Computed values

Al$_2$CN$_2$Br$_4$ in C2/m
functional: r²SCAN+D4
net moment: 0.00 μB per atom

CuLa$_2$RbTe$_4$ in Cmcm
functional: DFT-r2SCAN
net moment: 0.00 μB per atom

ScFeAl5 in P4/mmm
functional: DFT-r2SCAN
net moment: 0.00 μB per atom

Al$_2$NaGe in Cmcm
functional: DFT-r2SCAN
net moment: 0.00 μB per atom